{"formula": "tetragonal La2PdPt3Al4", "sg": "P-4m2, tetragonal", "xc": "r2SCAN meta-GGA", "plasma energy [eV]": 4.04, "root-mean-square Fermi velocity [×10⁵ m/s]": 4.13, "λ × ρ0 [×10⁻¹⁶ Ω m²]": 13.5, "minimum plasma energy ħω_p [eV]": 2.35, "largest intraband plasma frequency [eV]": 4.67, "resistivity–mean free path product along the best axis [×10⁻¹⁶ Ω m²]": 10.1}
{"formula": "monoclinic CsB7O10(OH)2", "sg": "C2/c, monoclinic", "xc": "HSE06 hybrid DFT", "calculated electronic band gap [eV]": 7.69}
{"formula": "monoclinic K2SnCl6 (potassium hexachlorostannate)", "sg": "P21/c, monoclinic", "xc": "r2SCAN+rVV10", "electric field gradient (EFG) Vzz at potassium nuclei [×10²¹ V/m²]": 0.68, "EFG asymmetry parameter η at the K site": 0.55, "unsigned quadrupole coupling constant (QCC) of K [MHz]": 0.999, "highest K NQR frequency [MHz]": 0.524, "electric field gradient (EFG) Vzz at tin nuclei [×10²¹ V/m²]": -0.39, "EFG asymmetry parameter η at the Sn site": 0.45}
{"formula": "double perovskite Cs2BiCuCl6", "xc": "r2SCAN+rVV10", "V/N [A^3/atom]": 28.2}
{"formula": "monoclinic Co5Ir3", "sg": "C2/c, monoclinic", "xc": "r2SCAN meta-GGA", "Js [T]": 1.29, "electron spin polarisation at εF [%]": -24}
{"formula": "BaZn13", "sg": "Fm-3c", "xc": "r2SCAN meta-GGA", "mean Ba Bader volume [Å³]": 25.3, "mean Zn Bader volume [Å³]": 15.5}
{"formula": "tetragonal YPtSi3", "sg": "I4mm, tetragonal", "xc": "r2SCAN meta-GGA", "density of states at the Fermi energy [per eV per atom]": 0.29}
{"formula": "Zn6GaAl12", "sg": "R-3", "xc": "r2SCAN meta-GGA", "reflection dip wavelength λ_dip [nm]": 700, "reflectance at the dip [%]": 79}
{"formula": "orthorhombic Nd2ThS5", "sg": "Pnma, orthorhombic", "xc": "r2SCAN shifted to the HSE06 gap", "remark": "4f levels left out", "calculated absorption edge offset above Eg [eV]": 0.47, "energy at which direct absorption first reaches 10 per micrometre [eV]": 3.63, "589 nm absorption coefficient due to k-conserving transitions [per μm]": 0.00, "ideal solar cell efficiency for a 0.5 μm thick absorber with direct absorption only [%]": 9.3}
{"formula": "monoclinic Cs2Li2NpTe4", "sg": "C2/m, monoclinic", "xc": "HSE06 hybrid DFT", "calculated electronic band gap [eV]": 1.41}
{"formula": "monoclinic Tl2Fe2Br7", "sg": "Cm, monoclinic", "xc": "r2SCAN+U+rVV10", "E_form [eV/atom]": -0.75}
{"formula": "tetragonal LiCuGa2S4", "sg": "I-4, tetragonal", "xc": "r2SCAN meta-GGA", "V/N [A^3/atom]": 19.1}
{"formula": "orthorhombic Y2CuP", "sg": "Amm2, orthorhombic", "xc": "r2SCAN meta-GGA", "Js [T]": 0.13, "electron spin polarisation at εF [%]": 4}
{"formula": "orthorhombic YZr5Ru6", "sg": "Cmmm, orthorhombic", "xc": "r2SCAN meta-GGA", "elastic modulus c44 [GPa]": 64.0, "elastic modulus c55 [GPa]": 64.3, "elastic modulus c66 [GPa]": 119}
{"formula": "LaMgRu", "sg": "C2/m", "xc": "r2SCAN meta-GGA", "L*": 79, "colour parameter a*": 2, "CIELAB b* (+ yellow, − blue)": 1, "C* (CIELAB color)": 2}
{"formula": "tetragonal Y3Cu2Au", "sg": "P4/mmm, tetragonal", "xc": "r2SCAN meta-GGA", "bandwidth of hyperbolic dispersion [eV]": 0.00, "interband ε2 averaged over 800–2500 nm": 30}
{"formula": "SrMg4Cu", "sg": "Pmma", "xc": "r2SCAN meta-GGA", "V/N [A^3/atom]": 24.7}
{"formula": "monoclinic Rb2CeAcS4", "sg": "P2/m, monoclinic", "xc": "r2SCAN+rVV10", "4p-projected electron count per Rb site in the occupied bands": 6.0, "Rb 4p-band center vs. VBM (occupied states) [eV]": -11.68, "5d-projected electron count per Ce site in the occupied bands": 1.7, "4f-projected electron count per Ce site in the occupied bands": 1.2, "Ce 4f-band center vs. VBM (occupied states) [eV]": -0.28, "6d-projected electron count per Ac site in the occupied bands": 1.8}
{"formula": "cubic ScAgSn", "sg": "F-43m, cubic", "xc": "r2SCAN meta-GGA", "real part of the dielectric function at 633 nm": 14, "ε″(633 nm)": 22}
{"formula": "monoclinic Rh2Pt4Sb", "sg": "C2/m, monoclinic", "xc": "r2SCAN meta-GGA", "ρ × λ (worst axis) [×10⁻¹⁶ Ω m²]": 21.4}
{"formula": "hexagonal K3Sb (potassium antimonide)", "sg": "P63/mmc, hexagonal", "xc": "r2SCAN+rVV10 shifted to the HSE06 gap", "calculated absorption edge offset above Eg [eV]": 0.08, "energy at which direct absorption first reaches 10 per micrometre [eV]": 2.00, "589 nm absorption coefficient due to k-conserving transitions [per μm]": 18, "ideal solar cell efficiency for a 0.5 μm thick absorber with direct absorption only [%]": 29.2}
{"formula": "orthorhombic SrGa2Al", "sg": "Pnma, orthorhombic", "xc": "r2SCAN meta-GGA", "elastic modulus c44 [GPa]": 29.3, "elastic modulus c55 [GPa]": 46.0, "elastic modulus c66 [GPa]": 46.7}
{"formula": "tetragonal Sc3MgAg4", "sg": "P4/mmm, tetragonal", "xc": "r2SCAN meta-GGA", "interband contribution to ε2 at 3 eV": 8.1, "interband contribution to ε2 at 5 eV": 5.5}
{"formula": "orthorhombic Ba2GaSb2", "sg": "Ibam, orthorhombic", "xc": "r2SCAN+rVV10", "mean Bader charge on barium atoms [e]": 1.28, "mean Bader charge on gallium atoms [e]": 0.04, "mean Bader charge on antimony atoms [e]": -1.30}